crystal  space group  case  theory  atomic volume [Å^3/atom]
Cd₃SnS₂Te₂  P3m1  at p = 6 GPa  PBEsol  27.3
Nb₂PdSi₂  Immm  under uniaxial strain of +0.75% in the [100] direction  PBEsol  15.0
SrCa3Pt6Zn2  R3m  -  PBEsol  18.3
CaMgTl₂Cl₆  R3̄  -  HSE06  27.6
Ti₃Zn₂Ga  P4/mmm  +1.5% equibiaxial strain in (001)  PBEsol  15.1
AgCdCl3  C2/m  -  PBEsol  24.0
Pd₂CuZn₅  I4/mmm  -  r²SCAN+rVV10  13.4
Mn₅Fe  P6̄2m  -  r2SCAN  10.3
Tl₂TeCl₂Br₄  I4/m  -  PBEsol  30.9
Zr2Tl  I4/mmm  -  HSE06  23.0
Li₂In₂SeS₃  C2  -  PBEsol  23.2
Zn₂STe  R3m  -  r²SCAN+rVV10  23.6
Cd3MgSTe3  P3m1  -  PBEsol  31.4
HfZrGe2O8  I-4  -  r2SCAN  10.4
Si₃Ge₂Sn  I4̄m2  -  PET-MAD-S 1.6 (machine-learned potential)  23.2
Sr2TaNO3  Cmcm  -  r2SCAN  14.8